First-principles data

amorphous InGaZnO₄ with a low mass density of 4.75 g cm⁻³, O atom (bonded to 2 In and 2 Zn; 2.78 Å from the defect) at an O vacancy (charge 0; the missing O was bonded to 1 In and 3 Zn; nearest metals Zn at 1.6 Å, In at 1.6 Å, Zn at 2.3 Å, Zn at 3.0 Å and Zn at 3.1 Å)
functional: DFT-r2SCAN
remark: not checked against measurements; a learned potential made the glass; includes a lasting rearrangement of the glass; with the core hole its sign may differ
initial-state chemical shift of the O 1s binding energy from its mean in the defect-free film: 0.18 eV
O 1s binding energy shift without final-state effects, relative to the same atom in the absence of the defect: 0.07 eV

a-InGaZnO (In:Ga:Zn = 1:3:2), O atom (neighbours Ga at 1.84 Å (which has 4 O), In at 2.03 Å (5 O), Zn at 2.13 Å (5 O); 2.58 Å from the defect) at interstitial H (charge -1; as H on metal; nearest metals Zn at 1.7 Å, In at 1.8 Å, Ga at 2.8 Å, In at 3.2 Å and Zn at 3.2 Å)
functional: DFT-r2SCAN
remark: not checked against measurements; a learned potential made the glass; the structure isn't a minimum in HSE06; usually not the lowest form at this charge; without the cell's charged background, about 0.2 eV higher per unit of positive charge; with the core hole its sign may differ
initial-state chemical shift of the O 1s binding energy from its mean in the defect-free film: -0.23 eV
O 1s binding energy shift without final-state effects, relative to the same atom in the absence of the defect: -0.49 eV

a-InGaZnO (In:Ga:Zn = 3:1:2), O atom (bonded to 1 In, 1 Ga and 2 Zn; 2.62 Å from the defect) at interstitial H (charge -1; as H on metal; nearest metals Zn at 1.7 Å, Ga at 1.8 Å, In at 2.6 Å, Ga at 3.2 Å and Zn at 3.2 Å)
functional: DFT-r2SCAN
remark: not checked against measurements; a learned potential made the glass; usually not the lowest form at this charge; without the cell's charged background, about 0.2 eV higher per unit of positive charge; with the core hole its sign may differ
initial-state chemical shift of the O 1s binding energy from its mean in the defect-free film: 0.24 eV
O 1s binding energy shift without final-state effects, relative to the same atom in the absence of the defect: -0.25 eV

am-Ga₂O₃, O atom (bonded to 3 Ga; 3.89 Å from the defect) at interstitial H (charge -1; as a hydroxyl; nearest metals Ga at 2.2 Å, Ga at 2.7 Å, Ga at 3.0 Å, Ga at 3.2 Å and Ga at 3.3 Å)
functional: DFT-r2SCAN
remark: not checked against measurements; a learned potential made the glass; metals trap two of the electrons, and in HSE06 such forms are almost never as stable as charge +1; includes a lasting rearrangement of the glass; without the cell's charged background, about 0.2 eV higher per unit of positive charge; with the core hole its sign may differ
initial-state chemical shift of the O 1s binding energy from its mean in the defect-free film: 0.02 eV
O 1s binding energy shift without final-state effects, relative to the same atom in the absence of the defect: -0.05 eV

a-InGaZnO (In:Ga:Zn = 10:1:1), O atom (of a hydroxyl; neighbours Zn at 1.97 Å (which has 4 O), In at 2.28 Å (6 O), In at 2.45 Å (6 O); H at 0.992 Å; 0.99 Å from the defect) at interstitial H (charge -1; as a hydroxyl; nearest metals In at 2.6 Å, Zn at 2.6 Å, In at 2.7 Å, In at 2.8 Å and Zn at 2.9 Å)
functional: DFT-r2SCAN
remark: not checked against measurements; a learned potential made the glass; it may ionize in a larger cell; metals trap two of the electrons, and in HSE06 such forms are almost never as stable as charge +1; without the cell's charged background, about 0.2 eV higher per unit of positive charge; with the core hole its sign may differ
initial-state chemical shift of the O 1s binding energy from its mean in the defect-free film: 0.80 eV
O 1s binding energy shift without final-state effects, relative to the same atom in the absence of the defect: 0.48 eV

a-InGaZnO (In:Ga:Zn = 5:1:6), O atom (bonded to 1 In and 3 Zn; 3.02 Å from the defect) at an O vacancy (charge 0; the missing O was bonded to 1 In, 1 Ga and 2 Zn; nearest metals Ga at 1.5 Å, In at 2.0 Å, Zn at 2.1 Å, Zn at 2.8 Å and Zn at 2.9 Å)
functional: DFT-r2SCAN
remark: not checked against measurements; a learned potential made the glass; with the core hole its sign may differ
initial-state chemical shift of the O 1s binding energy from its mean in the defect-free film: -0.06 eV
O 1s binding energy shift without final-state effects, relative to the same atom in the absence of the defect: -0.05 eV

am-In₂O₃, O atom (bonded to 3 In; 2.79 Å from the defect) at an O vacancy holding two H (charge +2; as one H on metal and a hydroxyl; the missing O was bonded to 4 In; nearest metals In at 2.0 Å, In at 2.3 Å, In at 2.4 Å, In at 3.0 Å and In at 3.7 Å)
functional: DFT-r2SCAN
remark: not checked against measurements; a learned potential made the glass; without the cell's charged background, about 0.2 eV higher per unit of positive charge; with the core hole its sign may differ
initial-state chemical shift of the O 1s binding energy from its mean in the defect-free film: -0.14 eV
O 1s binding energy shift without final-state effects, relative to the same atom in the absence of the defect: 0.17 eV

a-InGaZnO (In:Ga:Zn = 3:1:1), O atom (bonded to 1 In, 1 Ga and 1 Zn; 2.97 Å from the defect) at an O vacancy holding one H (charge +1; as H on metal; the missing O was bonded to 2 In and 2 Zn; nearest metals Zn at 1.8 Å, In at 2.2 Å, Zn at 2.6 Å, In at 3.1 Å and Ga at 3.1 Å)
functional: DFT-r2SCAN
remark: not checked against measurements; a learned potential made the glass; without the cell's charged background, about 0.2 eV higher per unit of positive charge; with the core hole its sign may differ
initial-state chemical shift of the O 1s binding energy from its mean in the defect-free film: -0.24 eV
O 1s binding energy shift without final-state effects, relative to the same atom in the absence of the defect: -0.04 eV

a-InGaZnO (In:Ga:Zn = 4:1:1), O atom (neighbours In at 2.10 Å (which has 5 O), Zn at 2.15 Å (4 O), In at 2.15 Å (5 O), In at 2.19 Å (6 O); 2.65 Å from the defect) at an O vacancy holding one H (charge +1; as H on metal; the missing O was bonded to 3 In and 1 Ga; nearest metals In at 2.2 Å, In at 2.3 Å, Zn at 2.8 Å, In at 2.8 Å and Ga at 3.3 Å)
functional: DFT-r2SCAN
remark: not checked against measurements; a learned potential made the glass; without the cell's charged background, about 0.2 eV higher per unit of positive charge; with the core hole its sign may differ
initial-state chemical shift of the O 1s binding energy from its mean in the defect-free film: -0.02 eV
O 1s binding energy shift without final-state effects, relative to the same atom in the absence of the defect: 0.67 eV

amorphous ternary oxide containing indium and gallium in a mole ratio of 1 to 5, O atom (bonded to 2 In and 2 Ga; 3.15 Å from the defect) at an O vacancy holding one H (charge +1; as H on metal; the missing O was bonded to 3 Ga; nearest metals Ga at 1.8 Å, Ga at 2.2 Å, Ga at 2.3 Å, Ga at 2.8 Å and Ga at 3.4 Å)
functional: DFT-r2SCAN
remark: not checked against measurements; a learned potential made the glass; without the cell's charged background, about 0.2 eV higher per unit of positive charge; with the core hole its sign may differ
initial-state chemical shift of the O 1s binding energy from its mean in the defect-free film: 0.12 eV
O 1s binding energy shift without final-state effects, relative to the same atom in the absence of the defect: 0.04 eV

a-InGaZnO (In:Ga:Zn = 1:3:6), O atom (bonded to 1 Ga and 2 Zn; 3.82 Å from the defect) at an O vacancy (charge 0; the missing O was bonded to 1 Ga and 2 Zn; nearest metals Ga at 1.5 Å, Zn at 1.6 Å, Zn at 2.6 Å, Ga at 2.9 Å and Zn at 3.7 Å)
functional: DFT-r2SCAN
remark: not checked against measurements; a learned potential made the glass; includes a lasting rearrangement of the glass; with the core hole its sign may differ
initial-state chemical shift of the O 1s binding energy from its mean in the defect-free film: -0.03 eV
O 1s binding energy shift without final-state effects, relative to the same atom in the absence of the defect: 0.13 eV

amorphous ternary oxide containing gallium and zinc in a mole ratio of 1 to 2, O atom (bonded to 1 Ga and 2 Zn; 3.18 Å from the defect) at interstitial H (charge -1; as H on metal; nearest metals Zn at 1.6 Å, Zn at 1.6 Å, Zn at 2.6 Å, Zn at 2.8 Å and Zn at 3.5 Å)
functional: DFT-r2SCAN
remark: not checked against measurements; a learned potential made the glass; usually not the lowest form at this charge; includes a lasting rearrangement of the glass; without the cell's charged background, about 0.2 eV higher per unit of positive charge; with the core hole its sign may differ
initial-state chemical shift of the O 1s binding energy from its mean in the defect-free film: -0.58 eV
O 1s binding energy shift without final-state effects, relative to the same atom in the absence of the defect: -0.41 eV